DFT results

Crystal  Space group  Functional  Logarithmic mean energy of the phonons that couple in r2SCAN [meV]  London penetration depth without defects in r2SCAN [nm]  Coherence length without defects in r2SCAN [nm]  Spread of the superconducting gap over the Fermi surface in r2SCAN [%]  Product of λ and the phonons' mean square energy in r2SCAN [meV²]
Zr3Nb2Os3 intermetallic  P63/mcm  r2SCAN  13.9  81  75  60  169